First-principles data

Compound, Space group, Theory, Magnetic moment per atom [μ_B/atom]
Ag3S8, R-3, GGA-PBE, 0.00
AlMn2GeTe6, R3, r²SCAN, 0.70